{"compound": "N2OTi2", "space_group": "P1", "method": "HSE06", "theoretical least direct gap [eV]": 2.10, "theoretical band gap with spin-orbit coupling [eV]": 2.10}
{"compound": "C12H16F6N2O4V2", "space_group": "P-1", "method": "HSE06", "sizes of the largest moments within atomic spheres (V) [μB]": 0.73, "sizes of the largest moments within atomic spheres (O) [μB]": 0.12}
{"compound": "FeO12Sb4", "space_group": "P1", "method": "r2SCAN+U", "elastic constant (C24) [GPa]": 13.8, "elastic constant (C25) [GPa]": -1.8, "elastic constant (C26) [GPa]": 0.4, "elastic constant (C34) [GPa]": 17.4, "elastic constant (C35) [GPa]": -0.1, "elastic constant (C36) [GPa]": 6.6}
{"compound": "MnFe4Ni15", "space_group": "P4/mmm", "method": "r2SCAN", "magnetisation [T]": 1.43, "spin polarisation at Fermi level [%]": -45}